compound & space group & system & theory & remark & result \\
\hline
inverse spinel magnesium orthotitanate & Imma & neutral Mg on the Ti site (Mg$_{Ti}$), 28-site supercell & PBE & - & net spin moment of the cell 1.999 μB; largest spin moment on one atom 0.274 μB \\
Sn3GeO8 & Immm & neutral Sn vacancy (site 1 of 2), 24-atom cell & rSCAN & - & net spin moment of the cell 4 μB; largest spin moment on one atom 0.403 μB \\
Ge$_2$CO$_2$ & I$\bar{4}$m2 & substitutional N on the O site (N$_{O}$), -0.5% biaxial strain in the (001) plane (indexed on the ordered cell), 1 in 10 & LDA & - & net spin moment of the cell 1 μB; largest spin moment on one atom 0.867 μB \\
Sc$_2$InGaO$_6$ & R3 & substitutional Ge on the In site (Ge$_{In}$), 1 of 4 replaced & PBEsol & - & net spin moment of the cell 0.924 μB; largest spin moment on one atom 0.269 μB \\
InGaAlAs$_3$ & P3m1 & neutral As vacancy (V$_{As}$) (next to 3 Al and 1 In), 24-site supercell & PBEsol & doubtful: the moment doesn't fit the electron count, so bands are partly filled on this k-mesh & net spin moment of the cell 0.562 μB; largest spin moment on one atom 0.031 μB \\
MgCdTe$_2$ & P$\bar{4}$m2 & substitutional Bi on the Mg site (Bi$_{Mg}$), 1 of 8 replaced & TPSS & doubtful & net spin moment of the cell 0.926 μB \\
rhombohedral alite (tricalcium silicate) & - & substitutional As on the O site (As$_{O}$) (site 1 of 9), 1 of 15 replaced & optB88-vdW & - & net spin moment of the cell 1 μB; largest spin moment on one atom 0.345 μB \\
Si$_9$Ge$_3$N$_{16}$ & P1 & neutral N vacancy (V$_{N}$) (site 3 of 16), 28-site supercell & r2SCAN & - & net spin moment of the cell 1 μB; largest spin moment on one atom 0.103 μB \\
In$_3$Ga$_2$PAs$_4$ & Cm & neutral As vacancy (V$_{As}$) (next to 3 Ga and 1 In), 30-site supercell & PBEsol & doubtful & net spin moment of the cell 0.270 μB; largest spin moment on one atom 0.026 μB \\
BiSbO$_4$ (bismuth antimonate) & Cmmm & neutral Bi vacancy (V$_{Bi}$), 24-site supercell & PBEsol & doubtful: the moment doesn't fit the electron count, so bands are partly filled on this k-mesh & net spin moment of the cell 0.509 μB; largest spin moment on one atom 0.054 μB \\
thortveitite-type Mg2As2O7 & C2/m & neutral O interstitial, 33-atom cell & LDA & - & net spin moment of the cell 2 μB; largest spin moment on one atom 1.274 μB \\
Ga$_2$TeSe & P$\bar{6}$m2 & neutral Ga on the Se site (Ga$_{Se}$), 32-site supercell & PBE+D3(BJ) & doubtful: the moment doesn't fit the electron count, so bands are partly filled on this k-mesh & net spin moment of the cell 0.555 μB; largest spin moment on one atom 0.074 μB \\